DFT results

At the r²SCAN with a full core hole level, an O atom (neighbours Ga at 1.85 Å (which has 3 O), Ga at 1.88 Å (4 O), Zn at 1.92 Å (3 O); 2.8 Å from the defect) at an O vacancy (charge 0; the missing O was bonded to 2 Ga and 2 Zn; nearest metals Zn at 1.7 Å, Ga at 1.8 Å, Ga at 1.8 Å, Zn at 2.6 Å and Zn at 3.1 Å) in amorphous gallium zinc oxide with an atomic Ga:Zn ratio of 1:1 (broadening of 1 eV, energy axis shifted so the ZnO peak matches experiment) (remark: not checked against measurements; a learned potential made the glass) shows an O K-edge absorption intensity at the top of peak 1 of 4 (as a cross section) of 1.12 Mb, a X-ray absorption cross-section σ at the 2nd of 4 O K-edge peaks of 0.85 Mb, an O K-edge absorption cross section at the 3rd of 4 peaks of 0.50 Mb and a peak absorption cross section σ_peak at the oxygen K edge (4th peak out of 4) of 0.46 Mb. According to harmonic transition-state theory on r²SCAN+rVV10//rev-vdW-DF2, the reaction Al(acac)I2* → AlI2* + acac* on Al/Cu-terminated θ-CuAl2(101) (acac: acetylacetonate) (remark: the same calculation in rev-vdW-DF2 missed its lab check on barriers; the path may rise further; only an estimate, as no saddle converged) has a log10 of the forward rate constant in s⁻¹ at 200 °C of 13.0, a log10 of the forward rate constant in s⁻¹ at 300 °C of 13.1, a log10 of the forward rate constant in s⁻¹ at 400 °C of 13.1 and a log10 of the reactive sticking coefficient at 300 °C of 0.0. According to RPBE//r²SCAN+rVV10, the etch step H(g) → H (on the site's neighbour N), with the surface's Si-N parted (the first reaction of H• near the Si-N back bond of (*N)2SiF2; once the site has reacted with 1 HF) on amorphous Si3N4 with 4.3 F and 4.3 NH per nm² (near the site: one N that starts bonded to Si at 1.72, Si at 1.74 and Si at 1.77 Å, 1.16 nm² cell) (remark: not checked against measurements; one patch of a glass that a learned potential made; one site of one small amorphous model; the surface is metastable, as it has a lower form) has a binding energy of the reactant to the surface (negative if bound) of 0.09 eV. According to r²SCAN+rVV10, the reaction O-Al(iBu)2* + NH3 → O-Al(iBu)(NH2)* + isobutane (co-reactant's ligand exchange; following O-H* + Al(iBu)3 → O-Al(iBu)2* + isobutane; the grafted Al is bonded to one O and one OH of the surface) on low-cristobalite SiO2(101) carrying 4.9 single (Q³) SiOH groups per 100 Å² (simulation cell of area 1.63 nm²) has a calculated gap between the highest occupied and lowest unoccupied levels of the unreacted thin slab (surface states included) of 4.27 eV, a calculated thin-slab band gap including surface states at the transition state of 5.01 eV and a calculated thin-slab band gap including surface states after the reaction and removal of any gaseous product of 5.27 eV.